Calculated properties

TlAg2AsS4 [I222], (001) slab, 12.1 Å film by DFT (PBEsol) -> ionization energy 5.20 eV
Zr6IrTeSe [P-62c] by PET-OMat-S (machine-learned potential) -> compression modulus 113 GPa
Cu2Au [I4/mmm], (110) slab, 4.3 Å film by N12 -> density of states N(E) averaged over approximately EF ± 0.2 eV 0.329 states/eV per atom
Y5C [R-3m], neutral C interstitial, 24-atom cell, Y-rich by r2SCAN+D3(BJ)+SOC (remark: doubtful: it includes the strain energy of another functional's geometry) -> ΔEf 0.20 eV
SnLa6Ge [P4/mmm] by DFT (PBEsol) -> density of states N(E) averaged over approximately EF ± 0.4 eV 1.139 states/eV per atom
BeSeO [P2_13] by MS2 (remark: doubtful: it includes the strain energy of another functional's geometry) -> excess enthalpy over a mechanical mixture of Pa-3 BeO2 and Pa-3 BeSe2 187.2 meV per atom
FeNi3 [Cm], C_i (q = 0), 32-atom cell by DFT (LDA) -> density of states N(E) averaged over approximately EF ± 0.4 eV 1.100 states/eV per atom, spin polarization P close to the Fermi level -53.95 %, cell spin magnetic moment 33.73 Bohr magnetons, largest on-site spin moment 2.683 Bohr magnetons
TlCs2As [Amm2], (010) slab, 5.6 Å film by MACE-MPA-0 (machine-learned potential) -> specific surface energy 0.14 J/m^2
ZnCaSi [P6_3/mmc] by DFT (PBEsol) -> density of states N(E) averaged over approximately EF ± 0.4 eV 0.270 states/eV per atom
SnCa2Te3 [P-3m1] by optB86b-vdW -> calculated direct band gap 1.288 eV
Y2Se2Te [Immm], (010) slab, 8.4 Å film by WC -> EA 3.75 eV
NiPt2HfSi4 [Pm], V_Pt (q = 0) (10-fold site), 32-atom cell, from the pure elements by hybrid DFT (HSE06) (remark: doubtful: it includes the strain energy of another functional's geometry) -> ΔEf 1.51 eV
B2 RuTi [Pm-3m], Zn_Ru, 1 in 16 by hybrid DFT (HSE06) -> density of states N(E) averaged over approximately EF ± 0.4 eV 0.180 states/eV per atom
CdK2GeSe4 [I-42m] by B3LYP -> calculated band gap Eg 3.16 eV
Sc4SbTe3 [Cmmm], Bi substituting for Sb, 1 in 4 by DFT (PBEsol) -> density of states N(E) averaged over approximately EF ± 0.4 eV 0.657 states/eV per atom
ε-GaSe, Bi_Ga (site 1 of 2), 1 in 16 by r2SCAN+D3(BJ) -> unit-cell parameter a 3.776 Å, c-axis lattice parameter 16.18 Å, mean dopant–neighbour distance over the 4 closest atoms 2.796 Å, relative change in volume per atom 1.884 %
BaPd8P2 [C2/m] by DFT (r2SCAN) -> shortest interatomic distance 2.256 Å
Mg4AgGa5 [P4/mmm], (101) surface, 8.9 Å film by DFT (r2SCAN) (remark: doubtful: the cells may differ in a second way, such as a distortion that only some of them made, so their differences needn't come from the stated change) -> work function φ 3.93 eV
Sc2FeAu [P4/mmm], neutral Fe vacancy, 32-atom cell by DFT (r2SCAN) -> density of states N(E) averaged over approximately EF ± 0.4 eV 0.520 states/eV per atom
FeNaO6I [P312], (11-20) slab, 10.0 Å film by HISS -> largest on-site spin moment 3.500 Bohr magnetons
AlAg8 [I4/mmm], (001) slab, 4.1 Å film by r2SCAN+SOC -> work function φ 4.31 eV
ZnMg5 [P4/mmm], (110) slab, 8.9 Å film by rev-vdW-DF2 (remark: doubtful: it includes the strain energy of another functional's geometry) -> specific surface energy 0.74 J/m^2
AgPdSc2 [Fm-3m] by DFT (PBEsol) -> mean atomic volume 18.3 Å^3/atom
Cd2BeMgTe4 [Cm], (010) slab, 4.4 Å film by MS1 -> calculated band gap Eg 2.76 eV